According to r²SCAN shifted to the HSE06 gap, monoclinic (NH4)2Ge7O15 (space group #15) has a refractive index n (λ → ∞) of 1.67, a high-frequency relative permittivity of 2.78, a 589 nm refractive index of 1.69, an optical birefringence (λ → ∞) of 0.011, a birefringence value (Δn) at λ = 589 nm of 0.012 and an Abbe number of 51.
According to DFT-r2SCAN, monoclinic NaGdPdO3 (space group #12) has a V/N of 13.4 A^3/atom.